{"compound": "In2S3 analogue of monolayer α-In2Se3", "system": "in a form with sixfold metals and the middle anion centred (AbCaB), on its own relaxed lattice", "method": "r²SCAN", "remark": "not checked against measurements", "energy relative to the polar form [meV per 5-atom cell]": 36.98}